V_In near the interface of coherently strained In0.5Ga0.5As on InP(001) (6.7 Å into the InP from interface 1, at a site bonded to 4 P, Fermi level at the VBM of In0.5Ga0.5As, against tetragonal In) was studied in HISS (remark: one site in one model; a hybrid's energy for a metal is a doubtful reference; not checked against measurements), where its defect formation energy E_f for q = -2 equals 5.79 eV and its defect formation energy E_f for q = -3 equals 6.54 eV.